Calculated properties

With rev-vdW-DF2, we obtain for Cr(CO)6 adsorbed on Ir(111)-(2×2)-O with 0.25 ML O in fcc hollows (associative (non-dissociative) adsorption at 0.98 nm⁻²) (remark: not checked against measurements; at best metastable, as a reacted form is lower in r2SCAN+rVV10) an adsorption energy (negative if bound) of -0.51 eV.
Calculations on BH3 adsorbed on the Cu (111) facet with rev-vdW-DF2 (remark: this method missed its lab check) yield an adsorption energy (negative if bound) of -1.43 eV.
With rev-vdW-DF2//r2SCAN+rVV10, we obtain for NF3 on amorphous Al2O3 with fluorine at 7.2 per nm² (associative (non-dissociative) adsorption at 0.90 nm⁻²) (remark: not checked against measurements; partly dissociated, with a bond stretched by over 18%; one small patch, and a learned potential made the glass; the surface is metastable, as it has a lower form; at best metastable, as a reacted form is lower in r2SCAN+rVV10) an adsorption energy (negative if bound) of -0.45 eV.
Calculations on AlCl3 adsorbed on Si(111), with one CH3 on each top Si atom (coverage 0.87 per nm², intact) with RPA+rSE@PBEsol//r2SCAN+rVV10 (remark: not checked against measurements; counts from the monomer, though the vapour can be largely dimers) yield an adsorption energy (negative if bound) of -0.52 eV.
With r2SCAN+rVV10, we obtain for atomic H adsorbed on bare monoclinic HfO2(001) (coverage of 0.95 nm⁻²) (remark: not checked against measurements; the surface is metastable, as it has a lower form) an adsorption energy (negative if bound) of -1.60 eV and an adsorption energy (against half a free H2 molecule) of 0.74 eV.
Calculations on AlEt3 adsorbed on amorphous SiO2 with 4.1 Si-CH3 per nm² (coverage 0.69 per nm², intact) with r2SCAN+rVV10 (remark: not checked against measurements; one small patch, and a learned potential made the glass; counts from the monomer, though the vapour can be largely dimers; at best metastable, as a reacted form is lower in r2SCAN+rVV10) yield an adsorption energy (negative if bound) of -0.99 eV.
With RPBE//rev-vdW-DF2, we obtain for SiBrCl3 on the Si-terminated (10-12) surface of TaSi2 (remark: the same calculation in rev-vdW-DF2 missed its lab check) an adsorption energy (negative if bound) of 0.24 eV and a formation energy (against HCl(g), SiH4(g), HBr(g) and H2(g)) of -2.48 eV.
With rev-vdW-DF2, we obtain for trifluoroacetylacetone (enol) adsorbed on TiN(111), with a full layer of NH in the places of the next N (associative (non-dissociative) adsorption at 1.08 nm⁻²) (remark: not checked against measurements; an idealized termination) an adsorption energy (negative if bound) of -0.62 eV.
With RPA+rSE@PBEsol//r2SCAN+rVV10, we obtain for H2S/β-Ga2O3(010) (clean surface) (associative (non-dissociative) adsorption at 0.73 nm⁻²) (remark: the surface is metastable, as it has a lower form; at best metastable, as a reacted form is lower in r2SCAN+rVV10) an adsorption energy (negative if bound) of -0.92 eV.
Calculations on NH adsorbed on the clean anatase TiO2(101) surface (associative (non-dissociative) adsorption at 0.86 nm⁻²) with r2SCAN+rVV10 (remark: not checked against measurements; a bond of the surface opens) yield an adsorption energy (negative if bound) of -1.84 eV.
Calculations on NH3 on Cl-terminated Si0.5Ge0.5(100)-(2×1), with one Cl per dimer atom (associative (non-dissociative) adsorption at 0.82 nm⁻²) with RPA@PBEsol//r2SCAN+rVV10 (remark: not checked against measurements; one random arrangement of the alloy) yield an adsorption energy (negative if bound) of -0.35 eV.
Calculations on CH2NH(ads) on CoSi2(110) with Co/Si termination with r2SCAN+rVV10//rev-vdW-DF2 (remark: the same calculation in rev-vdW-DF2 missed its lab check) yield an adsorption energy (negative if bound) of -2.16 eV and a formation energy (against CH4(g), NH3(g) and H2(g)) of 0.53 eV.
Calculations on trimethyl(pyrrolidino)silane adsorbed on β-Si3N4(0001) with 6.0 NH2 and 6.0 NH per nm² (associative (non-dissociative) adsorption at 0.67 nm⁻²) with HSE06-D3//r2SCAN+rVV10 (remark: not checked against measurements) yield an adsorption energy (negative if bound) of -0.73 eV.
Calculations on BHCl2 adsorbed on Rh(111) with rev-vdW-DF2 (remark: this method missed its lab check) yield an adsorption energy (negative if bound) of -1.77 eV and a formation energy (against HCl(g), BH3(g) and H2(g)) of -3.55 eV.
Calculations on HF adsorbed on W(110)-(2×1)-O with 0.5 ML O in threefold hollows (associative (non-dissociative) adsorption at 0.88 nm⁻²) with RPA@PBEsol//r2SCAN+rVV10 (remark: not checked against measurements) yield an adsorption energy (negative if bound) of -0.18 eV.
With vdW-DF2, we obtain for dimethylamine (DMA) on clean Ru(0001) (associative (non-dissociative) adsorption at 0.99 nm⁻²) (remark: the same calculation in r2SCAN+rVV10 missed its lab check) an adsorption energy (negative if bound) of -1.05 eV.
Calculations on MoOI2 adsorbed on the Mo (321) facet with RPBE//rev-vdW-DF2 (remark: the same calculation in rev-vdW-DF2 missed its lab check; a bond is so stretched that an adsorbate may be little more than its pieces; some starts fell apart, so it may be short-lived) yield an adsorption energy (negative if bound) of -5.48 eV and a formation energy (against Mo(s), HI(g), H2O(g) and H2(g)) of -5.05 eV.
With HSE06-D3//r2SCAN+rVV10, we obtain for HCl adsorbed on hydroxylated bixbyite Y2O3(111), with 3.1 bridging OH per nm² (coverage 0.52 per nm², intact) (remark: not checked against measurements; at best metastable, as a reacted form is lower in r2SCAN+rVV10) an adsorption energy (negative if bound) of -0.37 eV.
Calculations on HNMe2 adsorbed on bare AlN(10-10) (associative (non-dissociative) adsorption at 1.08 nm⁻²) with RPBE-D3//r2SCAN+rVV10 (remark: not checked against measurements) yield an adsorption energy (negative if bound) of -2.07 eV.
With rev-vdW-DF2//r2SCAN+rVV10, we obtain for SiHCl3 adsorbed on fluorinated monoclinic ZrO2(-111), with 18.0 F per nm² (coverage 0.75 per nm², intact) (remark: not checked against measurements; the surface is metastable, as it has a lower form) an adsorption energy (negative if bound) of -0.36 eV.
With r2SCAN+rVV10, we obtain for CH2F2/C54-TiSi2(001), clean surface (associative (non-dissociative) adsorption at 0.64 nm⁻²) (remark: not checked against measurements; the thin slab distorts; the surface is metastable, as it has a lower form) an adsorption energy (negative if bound) of -0.62 eV.
With r2SCAN+rVV10, we obtain for O3 adsorbed on GaN(0001), with OH on three in four of the top Ga atoms and H2O on the rest (coverage 0.95 per nm², intact) (remark: not checked against measurements; the slab has an unscreened polarization field; the surface is metastable, as it has a lower form) an adsorption energy (negative if bound) of -0.32 eV.
Calculations on NMe3 adsorbed on bare RuO2(110) (associative (non-dissociative) adsorption at 0.85 nm⁻²) with rev-vdW-DF2 (remark: the same calculation in r2SCAN+rVV10 missed its lab check) yield an adsorption energy (negative if bound) of -1.71 eV.